Calculated properties

gaseous V(C16H22Si2) (C16H22Si2 has SMILES C[Si](C)(c1ccccc1)[Si](C)(C)c1ccccc1), from the crystal with space group Pnma, 4 formula units per primitive cell; r2SCAN on an unrelaxed geometry taken from a crystal; relative energy of the S = 3/2 state with respect to the S = 1/2 state 186 kJ mol⁻¹